Computed values

wurtzite-stannite Cu2HgGeS4 in Pmn21, Mg on Cu's site by r2SCAN with HSE06 band edges (remark: further charges may be stable) => E(+1/0) - E_VBM 1.18 eV, E_CBM - E(+1/0) 0.01 eV